Calculated properties

Pt<sub>2</sub>FeAl (#123) by r2SCAN → maximum ρλ over the transport axes 15.0 ×10⁻¹⁶ Ω m²